LDA gives a sheet of BiSbSeTe₂ (C2/m, No. 12) (3 monolayers) an EA of 4.9 eV.
r2SCAN gives AlTaCSi (R3m, No. 160) a DOS near E_F (about ±0.4 eV) of 0.260 states/eV per atom.
PBEsol gives the (100) surface of SnSi2CGe2 (Imm2) (5.8 Å film) a DOS near E_F (about ±0.2 eV) of 0.305 states/eV per atom.
PBE gives the (11-20) surface of GaAlAsSb (P3m1) (8.4 Å film) an avg. NN distance r_NN of 2.532 Å, a film thickness measured between the outermost atomic centers of 7.245 Å and a min. internuclear distance of 2.425 Å.
PBEsol predicts that ordered Pb₂Hf₀.₅Zr₀.₅SnO₆ (Amm2, No. 38) has an atomic volume of 14 Å³ per atom.
PBEsol gives a Sb-on-As substitution (Sb_As) (site 2 of 2) in ordered AlP₀.₂₅As₀.₇₅ (Amm2, No. 38) (substitution level 1/12) a substitution energy of 0.9 eV.
PBEsol predicts that the Rh₃Te₂(1 0 0) surface (Cmcm, No. 63) (5.5-Å-thick slab) has a calculated E_g of 0.0 eV.
r2SCAN predicts that Al substituting for Si (site 2 of 6) in Si6GeCSn4 (Pm) (16.7% Al) has a lattice parameter a of 5.792 Å, a b lattice parameter of 3.595 Å, a lattice parameter c of 12.81 Å, a ⟨d_NN⟩ (dopant site, 4-fold coordination) of 2.483 Å and a relative change in mean atomic volume of -0.174 %.